Calculated properties

P41212 TeO2(101) on P63/mmc Ti(10-10), which rearranged by r2SCAN+rVV10 (remark: an idealized interface; this method failed its lab check) => inverse interface capacitance 1/Ci (ions relaxed) -2.1 m²/F, ΔEOT (relaxed ions) -0.7 Å
Ga2AsP (110) covered by TaRh3 by r2SCAN with HSE06 band edges (remark: this method failed its lab check) => Ec − EF at the interface 1.20 eV, EF − Ev at the interface 0.60 eV
rhombohedral MgCN2 (01-12) with a hexagonal LiO (10-10) overlayer by r2SCAN+rVV10 => interface separation energy 0.61 J/m², shortest interatomic distance across the interface 1.91 Å, potential step due to the interface dipole -1.28 eV
Im-3m Fe(100) on F-43m YNiSb(100) by r2SCAN+rVV10 with HSE06 band edges (remark: this method failed a lab check: a barrier's change between two metals on one substrate) => Ec − EF at the interface 0.18 eV, EF − Ev at the interface 0.22 eV
Si/Si1−xGex (x = 0.40625) heterostructure, coherently strained to (001)-oriented Si0.75Ge0.25 by HSE06 with spin–orbit coupling => CBO (Si0.59375Ge0.40625 relative to Si) 0.296 eV, VBO (Si relative to Si0.59375Ge0.40625) -0.305 eV, calculated bandgap of Si 0.961 eV, calculated bandgap of Si0.59375Ge0.40625 0.951 eV
amorphous SiO2/largely crystalline HfO2 with an oxide layer of 50% Ac and 50% P by r²SCAN (remark: a learned potential made the glass) => Vth shift -0.328 V, increase in stack thickness 3.606 Å, energy per cation relative to the crystalline oxide -1.160 eV
film of rhombohedral Al4C3 (0001) on orthorhombic PdF4 (110) by r2SCAN+rVV10 with HSE06 band edges => VBO (Al4C3 relative to PdF4) 2.10 eV, CBO (Al4C3 relative to PdF4) 1.29 eV
Fd-3m LaPt2(110) on Fd-3m MgSc2S4(110) by r2SCAN+rVV10 => shortest interatomic distance across the interface 2.66 Å, potential step due to the interface dipole -1.79 eV
GaSb/InxAl1−xAs (x = 0.8125) heterostructure, coherently strained to (001)-oriented GaSb by HSE06 with spin–orbit coupling => CBO (In0.8125Al0.1875As relative to GaSb) -0.659 eV, VBO (GaSb relative to In0.8125Al0.1875As) 0.618 eV, calculated bandgap of GaSb 0.589 eV, calculated bandgap of In0.8125Al0.1875As 0.548 eV
GaN (10-10) covered by Pt3Pb by r2SCAN with HSE06 band edges (remark: this method failed its lab check) => Ec − EF at the interface 1.43 eV, EF − Ev at the interface 1.72 eV
hexagonal C (0001) with a 1T'-MoTe2 (001) overlayer by r2SCAN+rVV10 => interface separation energy 0.32 J/m², shortest interatomic distance across the interface 3.57 Å, work function of MoTe2 minus that of C 0.36 eV
6H-SiC (000-1) covered by Co2Si by r²SCAN => interfacial energy 2.02 J/m²
interface between largely disordered BePd and ZrO2, interfacial oxygen 4.5 nm⁻² by r2SCAN with HSE06 band edges (remark: a learned potential made the glass; doubtful) => EF − Ev at the interface 3.858 eV
Al0.1875Ga0.8125As0.75P0.25/AlxGa1−xAs (x = 0.625) heterostructure, coherently strained to (110)-oriented GaAs by HSE06 with spin–orbit coupling => CBO (Al0.625Ga0.375As relative to Al0.1875Ga0.8125As0.75P0.25) 0.101 eV, VBO (Al0.1875Ga0.8125As0.75P0.25 relative to Al0.625Ga0.375As) 0.159 eV, calculated bandgap of Al0.1875Ga0.8125As0.75P0.25 1.692 eV, calculated bandgap of Al0.625Ga0.375As 1.952 eV
F-43m CdSe(110) on Pnma Sr3GeO(100) by r2SCAN+rVV10 with HSE06 band edges => VBO (CdSe relative to Sr3GeO) -1.24 eV, CBO (CdSe relative to Sr3GeO) -0.51 eV
I41md TaP(101) on P-1 In4Sn3O12(01-1) by r2SCAN+rVV10 with HSE06 band edges (remark: this method failed a lab check: a barrier's change between two metals on one substrate) => Ec − EF at the interface -0.73 eV, EF − Ev at the interface 3.51 eV
NiSi0.5Ge0.5(10-1) contact on Si0.5Ge0.5(111) with P at the Ge or Si site of the interface, at a coverage of 1.88 × 10¹⁴ atoms cm⁻² by HSE06 (remark: an idealized interface; the same calculation in r2SCAN failed its lab check) => Schottky barrier height for electrons, φBn 0.54 eV, p-type Schottky barrier height 0.38 eV
Ir (001) on an In2O3 (11−20) (corundum structure) substrate by r2SCAN+rVV10 => interfacial spacing d 1.92 Å
Zr0.8Al0.2O1.9 on top of 4H-SiC by r2SCAN with hybrid band edges (remark: a learned potential made the glass) => hole tunneling barrier 2.126 eV
film of tetragonal InGaP2 (100) [zincblende (110)] on tetragonal CuInS2 (110) by HSE06 (remark: not checked against measurements) => VBO (InGaP2 relative to CuInS2) 0.11 eV, CBO (InGaP2 relative to CuInS2) 0.72 eV
orthorhombic Ca3VN3 (010) with a hexagonal CuS (0001) overlayer by r2SCAN+rVV10 with HSE06 band edges (remark: this method failed a lab check: a barrier's change between two metals on one substrate) => Ec − EF at the interface 1.46 eV, EF − Ev at the interface 0.45 eV
film of chalcopyrite AgGaTe2 (110) on chalcopyrite CuAlTe2 (110) by r2SCAN+rVV10 with HSE06 band edges (remark: not checked against measurements) => VBO (AgGaTe2 relative to CuAlTe2) 0.14 eV, CBO (AgGaTe2 relative to CuAlTe2) -0.91 eV
P2/c ScNbO4(010) on P21/c LaVO4(001) by r2SCAN+rVV10 => interface separation energy 1.00 J/m², shortest interatomic distance across the interface 2.18 Å, potential step due to the interface dipole 0.52 eV
HfSe3/GaSe bilayer by HSE06 with r2SCAN's spin-orbit shift => calculated bandgap of GaSe 2.983 eV, calculated bandgap of HfSe3 1.053 eV